{"formula": "Cd3AsI2Br", "sg": "Pm", "xc": "r2SCAN+rVV10", "remark": "without LO-TO splitting", "highest Γ-point phonon frequency [cm⁻¹]": 249}
{"formula": "ZnB2S4O16", "sg": "P21/c", "xc": "r2SCAN", "remark": "without LO-TO splitting", "highest Γ-point phonon frequency [cm⁻¹]": 1401}